Computed values

manganese at the Σ7 (21-30)[0001] symmetric tilt grain boundary in hcp ruthenium, 1 solute atom per 0.61 nm²; RPBE (remark: the same calculation in r2SCAN missed its lab check); segregation energy from a substitutional site in bulk Ru (negative if bound) (most stable site) -0.43 eV
P at the coincidence interface of Ru(0001) with N-terminated TiN(111), substituting for Ru 1.4 Å from the interface plane, one solute atom per 1.01 nm², matched at 16:13 surface cells, rotated by 13.9°, TiN strained by 0.3% and 0.3%; r²SCAN (remark: not checked against measurements; an idealized interface, with no sites tried inside the TiN); segregation energy from a substitutional site in bulk Ru (negative if bound) -0.78 eV